First-principles data

DFT (r2SCAN) gives a (10-10)-oriented hexagonal CdSe surface (11.4 Å slab) an electron affinity (EA) of 4.46 eV. Experimentally, CdSe (P63mc) has an electron affinity of 4.95 eV (approximate value).

WC predicts that a freestanding sheet of Al2SeTe (remark: doubtful) has an electron affinity (EA) of 3.73 eV.

DFT (PBE) predicts that a freestanding sheet of BrPW (remark: doubtful) has an electron affinity (EA) of 2.85 eV.

vdW-DF-cx predicts that a freestanding sheet of triclinic PdPtS2Se2 (P-1) (2-layer slab) has an electron affinity (EA) of 4.35 eV.

DFT (PBE) predicts that a (11-20)-oriented wurtzite BP surface (4.8 Å slab) has an electron affinity (EA) of 5.54 eV.

DFT (r2SCAN) predicts that a (100)-oriented monoclinic Pb5S4Se surface (C2/m) (6.2 Å slab) has an electron affinity (EA) of 3.89 eV.

HSE06@PBE gives a freestanding sheet of hexagonal CdH2O2 (1-layer slab) an electron affinity (EA) of 1.83 eV.

DFT (r2SCAN) gives a (11-20)-oriented trigonal AsIn3P2 surface (P3m1) (6.3 Å slab) an electron affinity (EA) of 4.46 eV.

PBE+D3(BJ) gives a (100)-oriented tetragonal CdFSbSr surface (P4/nmm) (6.6 Å slab) an electron affinity (EA) of 2.95 eV.

DFT (PBE) predicts that a (100)-oriented tetragonal Al4GaP5 surface (I-4) (17.4 Å slab) has an electron affinity (EA) of 4.64 eV.

hybrid DFT (HSE06) predicts that a neutral Se antisite on the S site (site 2 of 3) in a sheet of SSeSn (27-atom supercell) (remark: doubtful) has an electron affinity (EA) of 4.86 eV.

PBE+D3(BJ) predicts that a sheet of In2SeS (P-3m1) (2 layers) has an electron affinity (EA) of 4.53 eV.

r²SCAN+rVV10 gives a (001) film of AlN (about 10 Å thick) an electron affinity (EA) of 1.22 eV.

SCAN gives a freestanding sheet of InS an electron affinity (EA) of 4.40 eV.

PBE+D3(BJ) gives a freestanding sheet of trigonal BrCdI (P3m1) (4-layer slab) (remark: doubtful) an electron affinity (EA) of 4.88 eV.

DFT (PBE) gives a (100)-oriented tetragonal Al3As2Sb surface (I-4m2) (4.2 Å slab) an electron affinity (EA) of 3.68 eV.

DFT (PBE) predicts that a (10-10)-oriented wurtzite InP surface (14.5 Å slab) has an electron affinity (EA) of 4.29 eV. In experiments on InP (cubic, F-43m), the electron affinity is 4.4 eV.

DFT (PBEsol) predicts that a (110)-oriented tetragonal ClINaRb surface (P4mm) (9.7 Å slab) has an electron affinity (EA) of 1.91 eV.

DFT (PBEsol) predicts that a (010)-oriented orthorhombic Ge2N2O surface (Cmc21) (5.8 Å slab) has an electron affinity (EA) of 4.92 eV.

PBE+rVV10L gives a freestanding sheet of monoclinic MoS3SeW (Pm) (2-layer slab) (remark: doubtful) an electron affinity (EA) of 4.58 eV.

DFT (PBEsol) predicts that the (11-20) surface of Hg2Zn3S4Se (R3m) (4.0 Å film) has an electron affinity (EA) of 3.85 eV.

DFT-LDA gives the (11-20) surface of In2Al3Sb5 (R3m) (4.5 Å film) an electron affinity (EA) of 3.91 eV.

DFT (PBEsol) predicts that a freestanding sheet of hexagonal BN (P-6m2) (3-layer slab) has an electron affinity (EA) of 1.52 eV. In the lab, BN (cubic, F-43m) shows an electron affinity of -0.3 eV.

hybrid DFT (HSE06) gives a (100)-oriented tetragonal As3In5Sb2 surface (I-4m2) (8.9 Å slab) an electron affinity (EA) of 3.77 eV.